We ran r²SCAN+rVV10 on a neutral bromine monovacancy (site 1 of 2) in Br2 Cs1 F1 Sn1 (P-1) (30-atom supercell) and found that its net spin magnetic moment per cell is 1 Bohr magnetons and its highest spin moment of any atom is 0.088 Bohr magnetons.

We ran AM05 on palladium on the phosphorus site (site 4 of 4) in black zinc diphosphide (6.25% Pd doping) (remark: doubtful) and found that its net spin magnetic moment per cell is 0.035 Bohr magnetons and its highest spin moment of any atom is 0.005 Bohr magnetons.

When Se substituting for Ta in B-Ta2O5 (C2/c) (1 in 12) is calculated with r²SCAN+D3(BJ), the net spin magnetic moment per cell is 1 Bohr magnetons and the highest spin moment of any atom is 0.166 Bohr magnetons.

We ran optPBE-vdW on tin on the copper site in chalcopyrite copper aluminum disulfide (1 of 10 replaced) (remark: doubtful: the moment doesn't fit the electron count, so bands are partly filled on this k-mesh) and found that its net spin magnetic moment per cell is 0.848 Bohr magnetons and its highest spin moment of any atom is 0.180 Bohr magnetons.

When palladium on the copper site in Ag1 Cu2 P1 S4 (Pmn21) (12.5% Pd doping) is calculated with r2SCAN, the net spin magnetic moment per cell is 1 Bohr magnetons and the highest spin moment of any atom is 0.433 Bohr magnetons.

When Mo substituting for Mg in MgVO3 (Cmcm) (25% Mo) is calculated with PBEsol+SOC, the net spin magnetic moment per cell is 6.003 Bohr magnetons, the highest spin moment of any atom is 1.915 Bohr magnetons and the largest orbital moment magnitude on any atom is 0.028 Bohr magnetons.

When nitrogen on the oxygen site (next to 3 Sc) in BaSc2O4 (barium scandium oxide) (Cmcm) (1 of 24 replaced) is calculated with PBEsol, the net spin magnetic moment per cell is 1 Bohr magnetons and the highest spin moment of any atom is 0.608 Bohr magnetons.

We ran r²SCAN+D3(BJ) on indium on the vanadium site in 1T-vanadium diselenide (1 of 9 replaced) (remark: doubtful) and found that its net spin magnetic moment per cell is 8.14 Bohr magnetons and its highest spin moment of any atom is 1.459 Bohr magnetons.

When copper on the mercury site in RbHg2F5 (rubidium mercury fluoride) (Immm) (1 of 10 replaced) is calculated with LDA, the net spin magnetic moment per cell is 1 Bohr magnetons and the highest spin moment of any atom is 0.640 Bohr magnetons.

When mercury on the aluminum site in antiperovskite Y3AlC (1 of 8 replaced) is calculated with SCAN+rVV10 (remark: doubtful), the net spin magnetic moment per cell is 0.405 Bohr magnetons and the highest spin moment of any atom is 0.022 Bohr magnetons.

When a neutral magnesium-on-aluminum antisite defect in MgLuAlO4 (magnesium lutetium aluminum oxide) (R3m) (28-atom supercell) is calculated with WC, the net spin magnetic moment per cell is 0.997 Bohr magnetons and the highest spin moment of any atom is 0.083 Bohr magnetons.

We ran MS0 on indium on the vanadium site in O7 Si2 Sr1 V1 (P21/m) (1 of 4 replaced) and found that its net spin magnetic moment per cell is 2 Bohr magnetons and its highest spin moment of any atom is 0.761 Bohr magnetons.

When bromine on the sulfur site in Ge1 Ni5 S2 (I4/mmm) (1 of 8 replaced) is calculated with HSE06 (remark: doubtful), the net spin magnetic moment per cell is 0.024 Bohr magnetons.

When niobium on the silicon site in wadsleyite (magnesium orthosilicate) (Imma) (1 of 4 replaced) is calculated with vdW-DF2, the net spin magnetic moment per cell is 1 Bohr magnetons and the highest spin moment of any atom is 0.725 Bohr magnetons.

We ran vdW-DF-C09 on copper on the tin site in ilmenite-type zinc metastannate (R-3) (1 of 8 replaced) and found that its net spin magnetic moment per cell is 1 Bohr magnetons and its highest spin moment of any atom is 0.399 Bohr magnetons.

We ran r²SCAN+D3(BJ) on a neutral K vacancy (14-fold site) in K5PtAuO2 (P4/mmm) (36-atom cell) and found that its net spin magnetic moment per cell is 1.013 Bohr magnetons and its highest spin moment of any atom is 0.216 Bohr magnetons.